{"formula": "LaLuS3", "sg": "Pnma", "xc": "DFT-r2SCAN", "formation energy [eV per atom]": -2.44}
{"formula": "Si: the Si(001) surface with 1 O, 1 Si and 1 H added, structure ef5089", "xc": "PBEsol", "energy from the start [eV]": -1.31}
{"formula": "Sr2OsH6", "sg": "Fm-3m", "xc": "DFT-r2SCAN", "density [g/cm³]": 5.58, "energy above competing phases [meV/atom]": -191, "cohesive energy [eV/atom]": 3.55}
{"formula": "tetragonal BaCN2", "xc": "r2SCAN+rVV10", "magnetic moment [μB per atom]": 0.00}